- rutile TiO2 with 2 Y for Ti and 1 O vacancy in 8 formula units, lowest arrangement found, (110) film at +2% biaxial strain, space group Imm2: DFT (LDA) (remark: not checked against measurements; for one orientation of the dopants) elastic strain energy relative to the stress-free state 38.3 meV per formula unit, average in-plane stress (tensile positive) 8.8 GPa
- CI + Br⁻ channel of DEA to gaseous CBrI: r2SCAN-D4//ωB97X-D3(BJ) (remark: not checked against measurements) thermodynamic threshold (T = 0 K) -0.53 eV
- the reaction AlH(CH3)2Cl* + RuCl3* → Al(CH3)2Cl* + RuHCl3* on Al-terminated RuAl(100): r2SCAN+rVV10//rev-vdW-DF2 (remark: the same calculation in rev-vdW-DF2 missed its lab check; a bond is so stretched that an adsorbate may be little more than its pieces; the barrier may be far too high, as the path may not begin at the reactant's lowest pose) activation energy relative to the separately adsorbed reactants 0.61 eV
- gas-phase reaction GeCl3(NEtMe) → GeCl3(NHMe) + C2H4: transition-state theory on r2SCAN-D4//PBE0-D3(BJ) (remark: not checked against measurements) log10 k∞ (s⁻¹) at 200 °C -16.7, log10 k∞ (s⁻¹) at 300 °C -11.4, log10 k∞ (s⁻¹) at 400 °C -7.7
- wurtzite AlN with Sc on 25% of the cation sites, (0001) film at -3% biaxial strain, one quasi-random Al36Sc12N48 cell: r2SCAN+rVV10 average Bader charge of Al 2.50 e, average Bader charge of Sc 1.87 e, average Bader charge of N -2.34 e
- gaseous Mo(Me-amd), name: (N,N'-dimethylacetamidinato)molybdenum: ωB97M-V without VV10//ωB97X-D3(BJ) (remark: not checked against measurements) electronic contribution to the mean static polarizability 21.9 Å^3
- gas-phase reaction Ru(CO)4(SMe2) → Ru(CO)4 + Me2S: a collision-limit estimate on ωB97M-V//PBE0-D3(BJ) (remark: not checked against measurements) log10 k∞ (s⁻¹), upper bound, 200 °C 7.2, log10 k∞ (s⁻¹), upper bound, 300 °C 9.2, log10 k∞ (s⁻¹), upper bound, 400 °C 10.7
- TiAl (P4/mmm, #123), P interstitial migration, slowest diffusion direction, parallel to the (001) plane: PBEsol + harmonic transition-state theory on rescaled r2SCAN geometries and vibrations (remark: not checked against measurements; run without spin, though r2SCAN would give the crystal moments; most of the impurity would be trapped at vacancies, so a measured diffusivity would be lower) log₁₀ D (D in m²/s) at 100 °C -28.3, log₁₀ D (D in m²/s) at 400 °C -18.2, log₁₀ D (D in m²/s) at 800 °C -13.5, Arrhenius activation energy Ea of diffusion at 400 °C 1.68 eV, log10 D0 (D0 in m²/s, T = 400 °C) -5.6
- amorphous HfSiO4, reaction Si-O + H2 → Si-H + H-O of one molecule with one Si-O bond, mean over 3 typical bonds: r2SCAN on r2SCAN+rVV10 geometries (remark: the same calculation in r2SCAN+rVV10 missed its lab check on reaction energies; a learned potential made the glass; the search is unsure in glasses with a metal; at some sites the attacked bond doesn't fully break) overall reaction energy from the free gas molecule and guest-free glass to the product (negative if downhill) 1.62 eV
- uncovered (111) face of copper, band of the bend of CH bonded to two C (mixed with the bend of CH bonded to two C and Cu; bend of NH bonded to C and two Cu; the 2nd highest in wavenumber of 8 such; one mode per cell) at the reacting site after the step aniline → NHPh* + H* (aniline dissociates at a bond to H), lateral cell size 0.9 nm²: rev-vdW-DF2 (remark: not checked against measurements; the product may have lower forms) infrared intensity I⊥ (per cell, field perpendicular to the surface plane) 0.9 km/mol
- layer of Sc adatoms on the (111) surface of Al3Sc with mixed Al-Sc termination, simulation cell of 1.16 nm² in the surface plane: rev-vdW-DF2 eΦ at an adsorbate coverage of 11.2 per nm² 3.78 eV, eΦ at an adsorbate coverage of 13.8 per nm² 3.94 eV
- otherwise H-covered 4H-SiC(0001) with bilayer steps, reaction SiH3* + H* → SiH2* + H2(g) (elimination from an adsorbed fragment; the group's H leaves with the other site's H, and its Si atom bonds to that site) at two neighbouring atoms of a step's edge (C-SiH3 and C-H), 2.62 nm² cell: r2SCAN+rVV10 (remark: not checked against measurements) reaction energy ΔEr to the isolated products 2.44 eV, reaction energy to the adsorbed products, before desorption 2.39 eV, ΔE_des of the gaseous product 0.05 eV
- pair of neutral Ar and Co atoms in vacuum, lowest-energy state found, ratio of the interatomic potential to the unscreened nuclear repulsion: scalar-relativistic r2SCAN (remark: not checked against measurements; r2SCAN's free Co atom has a configuration that isn't the lowest in CCSD(T)) screening function at r = 1.4 Å 0.00230, screening function at r = 1.5 Å 0.00157, screening function at r = 1.6 Å 0.00108, screening function at r = 1.8 Å 0.000526, screening function at r = 2 Å 0.000237, screening function at r = 2.2 Å 0.000102
- CHCO/Ru(0001): RPBE//rev-vdW-DF2 (remark: the same calculation in rev-vdW-DF2 missed its lab check) ΔEf (vs. CH4(g), H2O(g), H2(g)) 3.04 eV
- monoclinic (P21/c) Hf0.5Zr0.5O2 with Mg on 6.25% of the cation sites and compensating vacancies on 3.12% of the O sites, clamped to the polar phase's (111) plane at +2% biaxial strain, in its own lowest orientation, one quasi-random Hf15Zr15Mg2O62 cell: r2SCAN+rVV10 Born effective charge Z* of Mg (average) 2.28 e, Born effective charge Z* of Hf (average) 5.13 e, Born effective charge Z* of Zr (average) 5.21 e, Born effective charge Z* of O (average) -2.58 e
- gaseous Cr(PF3)3, name: tris(trifluorophosphine)chromium: B2GP-PLYP-D3(BJ)//ωB97X-D3(BJ) (remark: not checked against measurements; a ground state's spin is unsure) vertical ionization potential 7.12 eV, adiabatic ionisation energy 5.87 eV, vertical electron affinity EA_v 1.46 eV, adiabatic electron affinity (EA_a) 1.90 eV, vertical detachment energy (VDE) of the anion 2.25 eV